First-principles data

Task: estimate the r2SCAN's bands fitted to HSE06's (with spin-orbit coupling) result for Cu2MgSiS4 (space group Pmn21).
Answer: Eg used (HSE06+SOC) 3.07 eV

Task: estimate the PBEsol result for ordered Hf0.25Ti0.75N (space group #65).
Answer: magnetization M 0.00 Bohr magnetons per atom

Q: What does PBEsol, harmonic give for ScHf2Sn (space group Cmcm) (element: Sc)?
A: The lowest zone-centre optic phonon wavenumber calculated with PBEsol (negative when imaginary) is 66 1/cm, the PBEsol maximum zone-center phonon frequency without the nonanalytic term is 198 1/cm, the PBEsol frequency of the softest cell-doubling mode (negative values denote imaginary modes) is 24 1/cm, the most negative phonon frequency (PBEsol, 0 if no imaginary modes) is 0 1/cm, the highest phonon frequency calculated with PBEsol is 205 1/cm and the average phonon wavenumber in GGA-PBEsol is 130 1/cm.

Q: What does r2SCAN+U give for IrNiO4 (space group #65)?
A: The crystallographic density Dx is 8.41 g/cc, the decomposition energy (negative if stable) is -5 meV per atom and the DOS at the Fermi level is 0.25 per eV per atom.

Q: What does r2SCAN with independent particles and HSE06's gap, at 355 nm give for LuAsO4 (space group I41/amd) (gap: HSE06, wavelength: 355, thickness: 500)?
A: The refractive index n at 355 nm (below the direct band gap) is 1.88 and the birefringence at 355 nm (if below the direct band gap) is 0.103.

Task: estimate the r2SCAN, intrinsic part, bands filled at 300 K result for 1T-TiTe2 (space group P-3m1).
Answer: r2SCAN spin Hall conductivity with spin polarization parallel to the spin current 85 ħ/e S/cm and spin-Hall conductivity (SHC) at the r²SCAN level -81 ħ/e S/cm

Task: estimate the r2SCAN with the coupling to phonons result for O6Sc5 (space group #12).
Answer: r2SCAN Sommerfeld coefficient 14.78 mJ/(mol K²)

Task: estimate the r2SCAN result for CdBeTe2 (space group I-42d).
Answer: volume 28.2 Å³ per atom

Q: What does PBEsol give for the (010) surface of PrRe4Si2 (space group Cmmm)?
A: The vacuum work function is 2.37 eV.

Task: estimate the r2SCAN result for a (0 0 1)-oriented surface of MgPd5Te (space group #123).
Answer: vacuum work function 4.93 eV

Q: What does the Boltzmann equation for a metal (r2SCAN, scaled by Ziman's formula, with PBEsol's spin-orbit correction) give for Au3Pd (space group #139)?
A: The phonon contribution to the resistivity at 77 K from Ziman's formula with the r2SCAN functional and any spin-orbit coupling (SOC) correction is 0.55 micro-ohm cm.

Task: estimate the optB86b-vdW result for Ho3SnTe2 (space group #71).
Answer: crystallographic density Dx 8.40 g/cc, decomposition energy (negative if stable) -13 meV per atom and DOS at the Fermi level 0.32 per eV per atom

Q: What does r2SCAN+rVV10 give for PdIn6Sn2 (space group C2)?
A: The elastic shear modulus is 13 GPa and the Young's modulus is 36 GPa.

Q: What does r2SCAN+rVV10 give for ordered InAs0.5P0.5 (space group #115)?
A: The E_f is -0.35 eV/atom.

Task: estimate the r2SCAN result for C5Hf4Sc (space group #166).
Answer: E_f -0.94 eV/atom

Task: estimate the HSEsol result for Cd3BeTe4 (space group P-43m).
Answer: calculated smallest direct band-gap energy Eg,dir 2.07 eV, calculated electronic band gap Eg with SOC included 1.77 eV, crystallographic density Dx 5.82 g/cc and decomposition energy (negative if stable) 32 meV per atom